DFT results

Crystal & Case & Theory & Remark & Result \\
\hline
InGaZnO4 in the amorphous state & O atom (bonded to 1 In, 1 Ga and 1 Zn at 1.93 to 2.07 Å), defect-free, quenched sample 5 & r²SCAN with semicore states & such values missed their lab check; a learned potential made the glass; the sign means little, as η is near 1 & ¹⁷O quadrupolar coupling constant C_Q 3.11 MHz \\
a-In–Ga–Zn–O with cation ratio In:Ga:Zn = 3:1:2 & O atom (bonded to 3 In and 1 Zn; 2.66 Å from the defect) at an O vacancy (charge +2; the missing O was bonded to 2 In and 2 Zn; nearest metals Zn at 2.1 Å, In at 2.4 Å, In at 2.5 Å, Zn at 2.5 Å and In at 3.2 Å) & LAK on r²SCAN geometries & such values missed their lab check; a learned potential made the glass & ¹⁷O quadrupolar coupling constant C_Q -3.13 MHz \\
a-In–Ga–Zn–O with cation ratio In:Ga:Zn = 5:1:3 & O atom (bonded to 2 In, 1 Ga and 1 Zn at 1.85 to 2.37 Å), defect-free, quenched sample 1 & HSE06 on r²SCAN geometries & such values missed their lab check; a learned potential made the glass; the sign means little, as η is near 1 & ¹⁷O quadrupolar coupling constant C_Q -1.16 MHz \\
In-Zn-O in the amorphous phase (In:Zn at. ratio 1:3) & O atom (bonded to 1 In and 3 Zn; 3.03 Å from the defect) at an O vacancy holding two H (charge 0; as two H on metals; the missing O was bonded to 1 In and 3 Zn; nearest metals Zn at 1.9 Å, Zn at 2.1 Å, Zn at 2.2 Å, In at 2.3 Å and Zn at 3.0 Å) & DFT-r2SCAN & such values missed their lab check; a learned potential made the glass & ¹⁷O quadrupolar coupling constant C_Q -1.65 MHz; η (EFG) 0.51 \\
amorphous In-Ga-Zn oxide (In:Ga:Zn = 2:1:1) & O atom (bonded to 2 In and 2 Zn at 1.90 to 2.21 Å), defect-free, quenched sample 5 & DFT-r2SCAN & such values missed their lab check; a learned potential made the glass & ¹⁷O quadrupolar coupling constant C_Q -1.02 MHz; η (EFG) 0.88 \\
In-Ga-O in the amorphous phase (In:Ga at. ratio 1:2) & O atom (bonded to 2 In and 2 Ga; 2.68 Å from the defect) at interstitial H (charge -1; as H on metal; nearest metals Ga at 1.8 Å, In at 1.9 Å, In at 2.7 Å, Ga at 2.9 Å and Ga at 3.4 Å) & HSE06 on r²SCAN geometries & such values missed their lab check; a learned potential made the glass; usually not the lowest form at this charge & ¹⁷O quadrupolar coupling constant C_Q -2.23 MHz \\
Ga-Zn-O in the amorphous phase (Ga:Zn at. ratio 2:1) & O atom (bonded to 3 Ga and 1 Zn at 1.90 to 2.16 Å), defect-free, quenched sample 2 & DFT-r2SCAN & such values missed their lab check; a learned potential made the glass & ¹⁷O quadrupolar coupling constant C_Q -1.90 MHz; η (EFG) 0.88 \\
amorphous Ga2O3 & O atom (bonded to 3 Ga; 2.86 Å from the defect) at interstitial H (charge -1; as H on metal; nearest metals Ga at 1.5 Å, Ga at 2.9 Å, Ga at 2.9 Å, Ga at 3.0 Å and Ga at 3.0 Å) & HSE06 on r²SCAN geometries & such values missed their lab check; a learned potential made the glass; usually not the lowest form at this charge; includes a lasting rearrangement of the glass & ¹⁷O quadrupolar coupling constant C_Q 3.85 MHz \\
amorphous In-Ga-Zn oxide (In:Ga:Zn = 10:1:1) & O atom (bonded to 3 In; 2.32 Å from the defect) at interstitial H (charge -1; as a hydroxyl; nearest metals In at 2.6 Å, Ga at 2.6 Å, Ga at 2.8 Å, In at 2.8 Å and In at 3.1 Å) & LAK on r²SCAN geometries & such values missed their lab check; a learned potential made the glass; it may ionize in a larger cell; metals trap two of the electrons, and in HSE06 such forms are almost never as stable as charge +1; includes a lasting rearrangement of the glass; the sign means little, as η is near 1 & ¹⁷O quadrupolar coupling constant C_Q -3.73 MHz \\
a-In–Ga–Zn–O with cation ratio In:Ga:Zn = 4:2:3 & O atom (bonded to 1 In and 1 Ga at 1.78 to 2.05 Å), defect-free, quenched sample 4 & LAK on r²SCAN geometries & such values missed their lab check; a learned potential made the glass & ¹⁷O quadrupolar coupling constant C_Q 4.50 MHz \\
amorphous Ga-Zn oxide (Ga:Zn = 5:1) & O atom (bonded to 1 Ga and 2 Zn; 3.29 Å from the defect) at an O vacancy holding one H (charge +1; as H on metal; the missing O was bonded to 2 Ga and 1 Zn; nearest metals Ga at 1.9 Å, Ga at 2.0 Å, Ga at 3.2 Å, Ga at 3.3 Å and Zn at 3.5 Å) & LAK on r²SCAN geometries & such values missed their lab check; a learned potential made the glass; the sign means little, as η is near 1 & ¹⁷O quadrupolar coupling constant C_Q -5.05 MHz \\
a-In–Ga–Zn–O with cation ratio In:Ga:Zn = 3:2:1 & O atom (neighbours Ga at 1.82 Å (which has 4 O), Ga at 1.93 Å (4 O), In at 2.08 Å (5 O); 2.7 Å from the defect) at an O vacancy (charge +2; the missing O was bonded to 2 In and 1 Ga; nearest metals In at 2.0 Å, In at 2.4 Å, Ga at 2.6 Å, Ga at 3.0 Å and Ga at 3.4 Å) & HSE06 on r²SCAN geometries & such values missed their lab check; a learned potential made the glass & ¹⁷O quadrupolar coupling constant C_Q 5.59 MHz; η (EFG) 0.23 \\